compound, space group, method, remark, highest optical phonon frequency at Γ [cm-1]
Ag2CuAl, Cm, PET-OMat-S (machine-learned potential), without LO-TO splitting, 264
NaAg2SbS4, I-42m, PET-OMAD-S (machine-learned potential), without LO-TO splitting, 350
HfPdBi, I4mm, GGA-PBE, without LO-TO splitting, 154
TiMoSi2, P21/m, PET-OMat-S (machine-learned potential), doubtful: it relaxed to a cell whose proportions differ from the given one's by over 8%; without LO-TO splitting, 434